With SevenNet-l3i5 (machine-learned potential), we obtain for K2NaNbO4 (potassium sodium niobium oxide) (#82) (remark: without LO-TO splitting) a highest optical phonon frequency at Γ of 787 cm-1.
Calculations on KRhF6 (potassium rhodium fluoride) (#148) with r2SCAN yield a largest atomic spin magnetic moment of 1.115 μ_B.
With PBEsol+DMFT, we obtain for Ca2MnBiO6 (calcium manganese bismuth oxide) (#12) (remark: not the ground state) a largest screened d-shell local moment in the paramagnetic phase of 3.145 μ_B and a largest unscreened (instantaneous) d-shell local moment of 3.344 μ_B.
With HSE06, we obtain for the (11-20) surface of Rb4KH5 (R-3m) (8.3 Å film) a height difference between the highest and lowest nuclei in the film of 6.234 Å and a shortest interatomic distance of 2.680 Å.
Calculations on nitrogen substituting for phosphorus in Ba4P2S (#141) (1 in 8) with MS-B86bl yield a calculated largest energy gap near the Fermi level of 1.476 eV and a calculated E_gap (HOMO-LUMO) of 1.476 eV.
With PBEsol, we obtain for bismuth substituting for silicon (next to 1 Co, 7 Sc and 1 Si) in Sc2CoSi2 (scandium cobalt silicide) (#12) (8.33% Bi) an electronic density of states near the Fermi level (within about 0.4 eV) of 0.678 states/eV per atom.
Calculations on a sheet of Tl2ReBr6 (C2/m) (2 layers) with LDA (remark: not the ground state) yield a largest atomic spin magnetic moment of 2.301 μ_B.
Calculations on a thin (001)-oriented layer of Ca3Mg2In2 intermetallic (about 10 Å thick (on the ordered crystal's own axes), with Sr for the outermost Ca) with LDA yield a work function φ of 1.1 eV.
Calculations on In substituting for Cu (site 1 of 2) in Sr2Cu3O5 (Cmmm) (1 in 12) with PET-MAD-S 1.6 (machine-learned potential) yield a substitutional energy of -0.5 eV.
With SevenNet-0 (machine-learned potential), we obtain for InSeO3F (#11) an enthalpy of formation of -1.4 eV atom⁻¹.
With MACE-MPA-0+D3(BJ) (machine-learned potential), we obtain for RbHgBiBr6 (rubidium mercury bismuth bromide) (#149) an atomic volume of 38 Å3/atom.
With r2SCAN, we obtain for the (10-11) surface of Ag2Cu2In (R-3m) (10.0 Å film) a mean nearest-neighbor separation of 2.599 Å, a height difference between the highest and lowest nuclei in the film of 9.061 Å and a shortest interatomic distance of 2.387 Å.
With PBEsol, we obtain for Sc2Fe3Cu intermetallic (#194) an elastic modulus C13 of 81.29 GPa, an elastic modulus C33 of 240.2 GPa, an elastic modulus C44 of 50.77 GPa, a largest atomic spin magnetic moment of 1.625 μ_B, a Voigt-Reuss-Hill Poisson ratio ν_VRH of 0.309 and a polycrystalline longitudinal elastic wave velocity v_l of 5.659 km s⁻¹.
Calculations on a (110)-oriented surface of YAg2Al intermetallic (#225) (9.5 Å film) with HSE06 (remark: doubtful: it includes the strain energy of another functional's geometry) yield an E_surf of 1.2 J/m².
With HSE06, we obtain for GeSiC (#109) a calculated E_gap of 0.0 eV.
Calculations on In3AlAs4 (indium aluminum arsenide) (#115) with r2SCAN+rVV10 yield a calculated largest energy gap near the Fermi level of 0.639 eV and a calculated E_gap (HOMO-LUMO) of 0.639 eV.
Calculations on germanium substituting for aluminum in NbRu2Al intermetallic (#225) (1 in 8) with r2SCAN-L (remark: doubtful: it includes the strain energy of another functional's geometry) yield a substitutional energy of 1.3 eV.
Calculations on SnSr3Ba3GeO2 (#166) with vdW-DF2 yield an enthalpy of formation of -1.7 eV atom⁻¹.
Calculations on a (100)-oriented surface of Sn2MnTe4 (tin manganese telluride) (#12) (13.5 Å film) with HSE12 yield a net spin moment of 0.6 Bohr magnetons per atom.
Calculations on CaHfIr intermetallic (#129) with r2SCAN yield an enthalpy of formation of -0.7 eV atom⁻¹.
Calculations on a (11-20)-oriented surface of Co3Al4 intermetallic (#160) (6.8 Å film) with r2SCAN (remark: doubtful) yield an E_surf of 1.5 J/m².
With MACE-MPA-0 (machine-learned potential), we obtain for Ga substituting for Sn in UAu2Sn (R-3m) (1 in 8) a substitutional energy of 0.1 eV.
With r2SCAN+D3(BJ)-ATM, we obtain for a neutral vacancy on the magnesium sublattice (8-fold site) in Mg3Pd4Sb (magnesium palladium antimonide) (#166) (32-atom cell, from the pure elements) an energy of formation of 2.6 eV.
With r2SCAN, we obtain for Sn5SSe4 (#12) a calculated E_gap of 0.0 eV.
With rev-vdW-DF2, we obtain for a two-dimensional (2D) nanosheet of AlSCl (#156) (3 layers) a calculated minimum direct band gap of 0.911 eV.
Calculations on a two-dimensional (2D) nanosheet of PtTaS2Se2 (#8) (4 layers) with HSE06+D3(BJ) yield a calculated E_gap of 0.0 eV.
Calculations on nickel substituting for copper in wurtz-stannite Cu2MgSiSe4 (1 in 8) with r2SCAN+rVV10 yield a M_tot per cell of 1 μ_B and a largest atomic spin magnetic moment of 0.918 μ_B.
Calculations on a neutral nitrogen interstitial in NbAu2Zn3 intermetallic (#123) (24-atom cell) with HSE06 yield an electronic density of states near the Fermi level (within about 0.4 eV) of 0.320 states/eV per atom.
With HSE12s, we obtain for Ti3MoRh (Cmcm) a calculated E_gap of 0.0 eV.
With r2SCAN+rVV10, we obtain for iridium substituting for gallium in β-GaN (1 in 16) a substitutional energy of 5.9 eV.
Calculations on In2Ga3Al3N8 (indium gallium aluminum nitride) (#160) with PBEsol+D3(BJ) yield a calculated largest energy gap near the Fermi level of 1.323 eV and a calculated E_gap (HOMO-LUMO) of 1.323 eV.
With PBEsol, we obtain for a thin (10-10)-oriented layer of Fe2Ge (iron germanide) (about 11 Å thick) a work function φ of 4.8 eV.